Calculated properties

| Formula | Space group | Method | Mean Bader charge (La) [e] | Mean Bader charge (Rh) [e] | Mean Bader charge (Ir) [e] |
|---|---|---|---|---|---|
| Ir1 La1 Rh1 | #74 | r2SCAN | 1.43 | -0.56 | -0.87 |